Calculated properties

Co2Pt (space group Pnma) / HSE06 / average DOS within approximately ±0.4 eV of the Fermi level 0.274 states/eV per atom
MgPdGa (space group P-62m, #189) / LDA (remark: doubtful: it includes the strain energy of another functional's geometry) / E_f -0.60 eV atom⁻¹
Rb2TlBr3 (space group Immm, #71) / MACE-MPA-0 (machine-learned potential) (remark: without LO-TO splitting) / highest phonon wavenumber at q = 0 (without LO–TO splitting) 88 cm^-1
Y2SnTe4 (space group C2/m, #12) / PBEsol / volume 34.2 Å3/atom
Zr5TiC6 (space group C2/m, #12) / PET-OMAD-S (machine-learned potential) / E_f -0.90 eV atom⁻¹
Cu3AgGe2S6 (space group P1, #1) / r2SCAN / density 4.589 g/cm3 / mean nearest-neighbor separation 2.262 angstrom / unit-cell edge length a 6.481 angstrom / lattice constant b 6.491 angstrom / cell parameter along the c axis 6.586 angstrom / average nearest-neighbor distance around Cu (CN = 4) 2.299 angstrom
PtNiZn3 (space group C2/c, #15) / PBEsol / average DOS within approximately ±0.2 eV of the Fermi level 0.302 states/eV per atom
ordered Hf0.5Zr0.5O2 (space group I41/a, #88) / HSE06@PBE / calculated largest energy gap near the Fermi level 6.298 eV / calculated energy gap between occupied and unoccupied states 6.298 eV
ordered Sn0.25Si0.25Ge0.5 (space group Imm2, #44) / HSE12 / calculated E_gap 0.46 eV
HgS (space group P42/mnm) / r2SCAN+D3(BJ) / E_f -0.23 eV atom⁻¹; vs experiment: HgS (red, P3121): formation enthalpy -13.9 kcal/mol (298 K)
IrRh5Pt4 (space group P4/mmm), Ag substituting for Rh (site 2 of 3), 10% Ag / PBEsol / average DOS within approximately ±0.4 eV of the Fermi level 1.377 states/eV per atom
MnFe3Co (100) (space group Imm2, #44), t_film = 4.8 Å / r2SCAN (remark: doubtful: the cells may differ in a second way, such as a distortion that only some of them made, so their differences needn't come from the stated change) / total magnetic moment per atom 2.78 Bohr magnetons per atom
HfTaNb2C4 (space group R3m, #160), boron at the carbon position (next to 3 Hf and 3 Nb), 1 out of 16 / r2SCAN / unit-cell edge length a 3.196 angstrom / cell parameter along the c axis 31.36 angstrom / mean distance between the dopant and its 6 nearest neighbours 2.291 angstrom / relative change in volume per atom 0.581 %
Sc2Cu2Sn (110) (space group Cmmm, #65), t_film = 15.8 Å / r2SCAN+SOC / average DOS within approximately ±0.2 eV of the Fermi level 0.732 states/eV per atom
ZrBi (001) (space group P4/nmm, #129), t_film = 12.5 Å / PET-OMAD-S (machine-learned potential) / E_surf 0.29 J/m2
Ba3Zn11 (space group Immm, #71) / PBEsol / volume 20.8 Å3/atom